## H3PO4-assisted Si-O hydrolysis step in aqueous etching of SiO2 (modeled by the SiF3-OSi(OSiH3)3 cluster), 3 further explicit waters, etchant at 1 mol/L, associative path
PBE0-D3(BJ)/SMD//B3LYP-D4 results
remark: this method missed its lab check; no saddle was found, so a constrained structure stands in for it
Gibbs energy of the first transition state relative to the separated reactants (Si-O forms, 25 °C): 33.0 kJ/mol

## amorphous In-Ga-Zn oxide (In:Ga:Zn = 2:1:3), O atom (bonded to 1 In, 1 Ga and 1 Zn; 2.69 Å from the defect) at an O vacancy (charge +2; the missing O was bonded to 3 In and 1 Zn; nearest metals In at 2.3 Å, In at 2.3 Å, In at 2.4 Å, Zn at 2.8 Å and Zn at 3.3 Å)
r²SCAN results
remark: such values missed their lab check; a learned potential made the glass
quadrupole coupling C_Q of ¹⁷O: 5.36 MHz
field-gradient asymmetry η: 0.58

## reaction Ru(C6H6)(tmm)* → Ru(cyclo[CCHCHCHCHCH])(tmm)* + H* on Ru(0001) precovered with 3.1 tmm per nm², 1.59 nm² cell, tmm: trimethylenemethane
harmonic transition-state theory on RPBE//rev-vdW-DF2 results
remark: the barrier may be too high, as the path starts above the reactants' lowest state; may be too fast, as any rise to the separated fragments isn't counted; the reactant is unbound in this method, so this means little
log10 of the forward rate constant in s⁻¹ (200 °C): -24.0
log10 of the forward rate constant in s⁻¹ (300 °C): -17.7
log10 of the forward rate constant in s⁻¹ (400 °C): -13.2

## SiH3N(CH3)2* → SiH2N(CH3)2* + H* on NbSi2(10-12), Si-terminated, 3.9 N(CH3)2 nm⁻² precoverage, 1.53 nm² cell
harmonic transition-state theory on rev-vdW-DF2 results
remark: this method missed its lab check on clean surfaces' barriers; an adsorbed state may be short-lived; the layer rearranges into a higher form than its reference, and a lower one may exist; getting through the layer probably has a higher barrier; no saddle, as the path falls straight to the products; may be too fast, as any rise to the separated fragments isn't counted
log10 of the forward rate constant in s⁻¹ (200 °C): 11.0
log10 of the forward rate constant in s⁻¹ (300 °C): 10.8
log10 of the forward rate constant in s⁻¹ (400 °C): 10.6

## Al (aluminum) (Fm-3m, cubic), Cu on one Al site paired with F displaced from the center of a second, vacant Al site, 108-site supercell, 4.26 Å apart, on lattice sites 2.82 Å apart, sharing no host neighbours, F beside 3 Al
PBEsol on rescaled r²SCAN geometries results
remark: the same calculation in r2SCAN missed its lab check on indium's pairs in Cu and Ag; may include binding to the vacancy beside F; may not be converged with the k-mesh
binding energy (positive if they attract): -0.002 eV

## ordered Hf0.5Zr0.5O2 (P-1, triclinic), zirconium-site iron (Fe_Zr), an ordered alloy
DD-RSH-CAM results
remark: this charge state isn't settled
distance from the Fe atom to its nearest neighbour, O (charge +4): 1.88 Å
displacement of the Fe atom from the lattice site (charge +4): 0.38 Å
distance from the Fe atom to its nearest neighbour, O (charge +2): 1.89 Å
displacement of the Fe atom from the lattice site (charge +2): 0.44 Å
distance from the Fe atom to its nearest neighbour, O (charge 0): 2.00 Å
displacement of the Fe atom from the lattice site (charge 0): 0.14 Å

## Al2O3 on the In-terminated InP(001) surface, P atom (bonded to 1 P at 2.16 Å and 3 In at 2.48 to 2.70 Å; bonded to the added P; 2.4 Å into the InP from the interface) at P on In's site (charge +2; 0.4 Å into the InP from the interface) in a stack
r²SCAN ΔSCF on HSE06 geometries results
remark: atoms' shifts narrowly missed their lab check; one small model of the interface; includes a wider rearrangement of the stack; atoms move off their sites
core-level P 2p binding-energy shift (relative to the same atom without the defect): 1.30 eV

## a-In–Ga–Zn–O with cation ratio In:Ga:Zn = 3:1:2, In atom (bonded to 6 O; 3.96 Å from the defect) at interstitial H (charge +1; as a hydroxyl; nearest metals In at 2.5 Å, Ga at 2.5 Å, In at 2.6 Å, In at 2.7 Å and Zn at 2.8 Å)
HSE06 on r²SCAN geometries results
remark: such values missed their lab check, which had only other elements; a learned potential made the glass
quadrupole coupling C_Q of ¹¹⁵In: -279 MHz